First-principles data

PBEsol with a finer k-mesh on r²SCAN+rVV10 geometries run on metal-ferroelectric-metal stack of (111)-oriented Pca2_1 Hf0.5Zr0.5O2 and Pt(111) electrodes at zero bias, 6 cation planes thick, ordered alloy, fcc Pt strained to fit the film, abrupt single-domain model, polarization counted from cubic fluorite, polarized from bottom to top, with one O vacancy just under cation plane 3 from the bottom (by its place in the cubic fluorite), on a site that is threefold in the bulk, one per 45 Å², neutral cell (remark: not checked against measurements; an electrode reconstructed; includes a local reversal of the film's polarization; the defect may be spread over several sites; includes a change in the film far from the defect; includes a slide or shear of the stack; includes the electrode's rearranging) finished: vacancy formation energy (relative to O2 at 0 K, uncorrected) = 3.78 eV
HSEsol run on β-Ga2O3, chlorine–zinc complex (Cl_O–Zn_Ga), lowest-energy configuration for each charge state (remark: not checked against measurements) finished: relaxation volume (charge +1, Fermi level at the valence band top) = 12.7 Å³, relaxation volume (charge +1, Fermi level at the conduction band bottom) = 19.8 Å³
r²SCAN molecular dynamics run on AlN(0001), with NH2 on three in four of the top Al atoms and NH3 on the rest, recoil ejection of Al(NH2) from the surface, kick along the outward normal to the group Al(NH2) as a whole, which has 3 Al-N bonds to the surface and whose Al lies 2.42 Å below the highest atom, 1.00 nm² cell at 0 K, one trajectory after a recoil of 13.92 eV, the departing fragment being the kicked atoms with any ligands that hung on them, less any that have broken away (remark: may be off, as the trajectory didn't conserve energy well) finished: magnetic moment within the departing fragment's atomic spheres (at 104.88 fs) = 0.23 μB, magnetic moment within the departing fragment's atomic spheres (at 158.88 fs) = 0.23 μB, magnetic moment within the departing fragment's atomic spheres (at 205.38 fs) = 0.23 μB, magnetic moment within the departing fragment's atomic spheres (at 238.38 fs) = 0.27 μB, magnetic moment within the departing fragment's atomic spheres (at 278.69 fs) = 0.24 μB, magnetic moment within the departing fragment's atomic spheres (at 327.78 fs) = 0.27 μB
RPBE on r²SCAN+rVV10 geometries run on a shorted capacitor of polar (Pca21) Hf0.5Zr0.5O2 (001) between Ta-ended TaN(111) electrodes, 8 cation planes thick, ordered alloy, rock-salt TaN strained to fit the film, abrupt single-domain model, polarization counted from cubic fluorite, with 1/2 O added and 1/2 H added for each outermost cation at its top interface, polarized away from the top interface (remark: not checked against measurements; an electrode reconstructed; a band edge may be pinned at the Fermi level; an electrode reconstructed in the reference capacitor) finished: shift of the top interface's electron barrier from the stoichiometric interface's = -0.66 eV
r²SCAN+rVV10 run on alpha-cristobalite SiO2 (101) surface carrying 4.9 × 10¹⁴ single silanols/cm², band of the Si-O stretch of OH bonded to Hf and Si (one mode per cell) at the reacting site after the step O-HfBr3* + H → O-HfBr2* + HBr (earlier: HfBr4 binds at O-H and loses Br as HBr), cell area 1.6 nm² (remark: not checked against measurements; the product may have lower forms; less sure, as it couples to atoms that were held) finished: infrared intensity (per cell, field normal to the surface) = 42 km/mol
DD-PBE0 on HSE06 geometries run on MgO, silver replacing magnesium (Ag_Mg), charge +1, spin 1, about Oh symmetry, nucleus: Mg with 6 O at 2.06 to 2.11 Å, 4.25 Å from the atom with the most spin, mean of 6 alike finished: quadrupole coupling eQVzz/h of ²⁵Mg = 1.06 MHz, net spin on the atom (in its Voronoi cell) = 0.008 electrons
ωB97M-V with measured sublimation enthalpies and rev-vdW-DF2's formation energy of the solid run on reaction Mo(C6H6)2(g) + 2 SiH2I2(g) → MoSi2(s) + 6 C2H2(g) + 2 H2(g) + 4 I(g) (remark: this method missed its lab check) finished: reaction enthalpy at 298 K = 15.87 eV
RPBE run on Zn segregated at the Σ9 (114)[1-10] symmetric tilt grain boundary in bcc W, 0.85 nm² per solute atom (remark: the same calculation in r2SCAN missed its lab check) finished: segregation energy from a substitutional site in bulk W (negative if bound) (most stable site) = -0.76 eV
PBEsol (partly with r²SCAN force constants) + T-matrix and Boltzmann transport run on 4H-SiC, sodium replacing carbon (Na_C), 4H polytype, off-site Na_C(h) resembling Na_i next to V_C, charge state +2, 1 unpaired electron, phonon–free-carrier scattering excluded, averaged over directions (remark: the same calculation in r2SCAN missed its lab check on dopants that give free carriers; the defect's scattering is probably a little low; leaves out scattering by the defect's spin or reorientation; may not be converged in the phonon mesh; from a small supercell, whose images affect the defect strongly; rough, as a distortion around the defect is nearly unstable; sensitive to a small gap between the defect's levels) finished: threshold defect concentration (lowering the lattice thermal conductivity at 300 K by 10%) = 2e+18 cm⁻³, threshold defect concentration (lowering the lattice thermal conductivity at 300 K by 50%) = 3.2e+19 cm⁻³
DFT-LDA run on AbC/BcA-stacked ZrSSe over ZrSe2 (S, Zr and Se planes from the bottom up), registry given bottom first, anions in caps, strained to a shared lattice constant a (remark: not checked against measurements; rough, as the gap is nearly or fully closed) finished: valence band maximum relative to the vacuum above = -5.732 eV, conduction band minimum relative to the vacuum above = -5.694 eV
r²SCAN molecular dynamics run on clean Ru(0001) + 5.3 O/nm², recoil ejection of Ru from the surface, outward normal kick of 11.19 eV, Ru site with 9 Ru-Ru and 2 Ru-O bonds to the surface, 1.21 Å down from the uppermost atom, 0.76 nm² surface cell at 0 K, one trajectory finished: gain in potential energy (at 13.1 fs) = 1.64 eV, gain in potential energy (at 24.27 fs) = 2.44 eV, gain in potential energy (at 38.78 fs) = 4.14 eV, gain in potential energy (at 51.82 fs) = 5.19 eV, gain in potential energy (at 69.2 fs) = 6.10 eV, gain in potential energy (at 87.2 fs) = 6.96 eV
DFT (r2SCAN) run on amorphous In-Ga mixed oxide with a molar In-to-Ga ratio of 1:2, O atom (bonded to 1 In and 2 Ga; 3.20 Å from the defect) at an O vacancy (charge 0; the missing O was bonded to 3 Ga; nearest metals Ga at 1.5 Å, Ga at 1.6 Å, Ga at 2.6 Å, In at 3.1 Å and Ga at 3.4 Å) (remark: not checked against measurements; a learned potential made the glass; with the core hole its sign may differ) finished: initial-state O 1s binding-energy shift (relative to its element's mean in the defect-free film) = -0.48 eV, initial-state O 1s binding-energy shift (relative to the same atom without the defect) = -0.10 eV